Computed values

compound & space group & system & theory & remark & substitution energy [eV] \\
\hline
LaRu3Si2 & P6/mmm, no. 191 & Ca replacing La, 1 in 6 & GGA-PBEsol & doubtful: the cells may differ in a second way, such as a distortion that only some of them made, so their differences needn't come from the stated change & 0.6 \\
Mo3B2 & P4/mbm, no. 127 & C replacing B, 1 in 12 & r2SCAN meta-GGA & - & 2.0 \\
wurtzite GaN & - & C replacing N, 1 in 18 & GGA-PBE & doubtful: it includes the strain energy of another functional's geometry & 3.4 \\
ScInAl2N4 & I-4, no. 82 & Ge replacing In, 1 in 4 & DFT-LDA & doubtful: it includes the strain energy of another functional's geometry & 1.2 \\
NbW2MoSe8 & Pmm2, no. 25 & Cl replacing Se (site 1 of 4), 1 in 16 & rev-vdW-DF2 & doubtful: it includes the strain energy of another functional's geometry & 0.3 \\
SnMgO2 & P2_1/m, no. 11 & Sb replacing Sn, 1 in 8 & PBE+D3 & doubtful: it includes the strain energy of another functional's geometry & 1.4 \\
Mg2Ag & I4/mmm, no. 139 & In replacing Mg, 1 in 18 & GGA-PBE & doubtful: it includes the strain energy of another functional's geometry & 0.2 \\
NbW2CN2 & P-6m2, no. 187 & As replacing N, 1 in 8 & GGA-PBEsol & - & 4.7 \\
W3MoS8 & Pmm2, no. 25 & Sb replacing S (site 1 of 4), 1 in 16 & PBE+D3(BJ) & - & 2.8 \\
rock-salt SnSe & Fm-3m & Au substituting for Sn, 1 in 16 & GGA-PBE & doubtful & 1.2 \\
211 MAX phase V2AlC & - & B replacing C, 1 in 8 & GGA-PBEsol & - & 0.8 \\
Th2SbN2 & I4/mmm, no. 139 & Bi replacing Sb, under -2% of biaxial strain in the (001) plane, 1 in 5 & r2SCAN+SOC & doubtful: it includes the strain energy of another functional's geometry & 0.1 \\
HfZrSe2Te2 & P-3m1, no. 164 & In replacing Hf, 1 in 4 & vdW-DF & doubtful: it includes the strain energy of another functional's geometry & 2.6 \\
B1 ZrN & - & As replacing N, 1 in 16 & GGA-PBEsol & - & 4.9 \\
Hf3Ge2 & P4/mbm, no. 127 & Y replacing Hf (4-fold site), 1 in 18 & MACE-MPA-0 (machine-learned potential) & - & 0.5 \\
Ge6Si & C2/m, no. 12 & Al replacing Ge (site 3 of 6), 1 in 36 & PET-MAD-S 1.6 (machine-learned potential) & - & 0.0 \\
SnSi2CGe2 & P3m1, no. 156 & Sb replacing Ge (next to 3 Si and 1 Sn), 1 in 8 & GGA-PBEsol & - & 1.0 \\
Ta2S5 & Pmmn & W substituting for Ta, 1 in 8 & RPBE & doubtful: it includes the strain energy of another functional's geometry & 1.8 \\
GaIn3O6 & R3, no. 146 & Ge replacing Ga, 1 in 4 & PET-OMAD-S (machine-learned potential) & - & 0.8 \\
Ga2AlInO6 & R3 & Si substituting for Ga (site 2 of 2), 1 in 8 & GGA-PBEsol & - & -0.1 \\
Zn2SeTe & P-4m2, no. 115 & Bi replacing Te, 1 in 8 & PET-MAD-S 1.6 (machine-learned potential) & - & 2.0 \\
Zr4Co7Ge6 & Im-3m, no. 229 & Ti replacing Zr, 1 in 8 & PET-OMat-S (machine-learned potential) & - & 0.5 \\
Bi4Sb2STe8 & P-1 & Ge substituting for Bi (next to 2 S and 4 Te), 1 in 8 & rVV10 & - & 0.6 \\
luzonite AlGa3As4 & P-43m, no. 215 & B replacing Ga, 1 in 12 & GGA-PBEsol & - & 1.4 \\
Cd3Hg3STe5 & Cm, no. 8 & Bi replacing Hg (site 1 of 3), 1 in 9 & r2SCAN meta-GGA & doubtful: it includes the strain energy of another functional's geometry & 0.8 \\
WMo3SSe7 & P3m1 & Br substituting for Se (site 1 of 7), 1 in 21 & PBE+D3(BJ) & - & 1.0 \\
Sn2Si4C5Ge & Cm, no. 8 & B replacing Si (site 1 of 4), 1 in 12 & r2SCAN meta-GGA & doubtful & 0.6 \\
PtSeTe & P3m1, no. 156 & S replacing Se, 1 in 9 & PET-MAD-S 1.6 (machine-learned potential) & - & 0.1 \\
Co3NiSi8 & Pm-3m, no. 221 & Sb replacing Si, 1 in 16 & PET-OMAD-S (machine-learned potential) & - & 1.8 \\
TaNbC2 & R-3m, no. 166 & O replacing C, 1 in 14 & MACE-MPA-0 (machine-learned potential) & - & -2.3 \\
In4GaAlP6 & Pm, no. 6 & C replacing P (next to 2 Ga and 2 In), 1 in 12 & SCAN & doubtful: it includes the strain energy of another functional's geometry & 3.5 \\
rock-salt ScN & Fm-3m, no. 225 & Ta replacing Sc, 1 in 16 & MACE-MPA-0 (machine-learned potential) & - & 0.3 \\